At the PBEsol+DMFT level, tetragonal HfNiGe2 (P4/nmm) shows a maximum long-time d-shell magnetic moment in the paramagnetic phase of 0.087 μB, a maximum instantaneous local moment of a d shell of 0.992 μB and a QP mass enhancement of 1.168. At the DFT-r2SCAN level, CaCu2SiS4 (I-42m) (+1.6% uniaxial strain along [100]) (remark: without LO-TO splitting) shows a highest phonon wavenumber at q = 0 (without LO–TO splitting) of 517 cm⁻¹. According to SevenNet-l3i5 (machine-learned potential), monoclinic Zn2Si2P3Sb (C2) has a VRH shear modulus G of 29.74 GPa, an aggregate Young's modulus Y (VRH) of 77.67 GPa, a Poisson's ratio (Voigt–Reuss–Hill average) of 0.306, a longitudinal sound speed in the polycrystalline material of 5.210 km/s, a transverse wave speed cT in a polycrystalline solid of 2.757 km/s and a Debye temperature from elastic constants of 331.0 K. At the DFT-r2SCAN level, hexagonal CsZnAs (P-6m2) shows a CBM effective mass of 0.09 m_0.